First-principles data

Q: What does r2SCAN+rVV10 give for a loss peak (mostly the O-H stretch of OH bonded to In) in the infrared difference spectrum (after less before, reacting groups only, field normal to the surface, 20 cm-1 line width) of the step In-O-H* + HfCl4 → In-O-HfCl3* + HCl (earlier: InMe3 binds at O-H and loses Me as CH4, then H2O replaces the grafted group's Me with OH, releasing CH4 (twice)) on hydroxylated α-cristobalite SiO₂(101) (single silanols, 4.9 OH/nm²) (1.6 nm² supercell) (remark: not checked against measurements; the product may have lower forms)?
A: The decrease in IR intensity per cell (single-line equivalent, matched by peak height) is 11 km/mol.